Calculated properties

PBEsol+D3(BJ) run on CdB2O4 (I4/m), with the lattice vectors of MgB2O4 finished: hole effective mass (harmonic mean over directions) = 1.429 m_0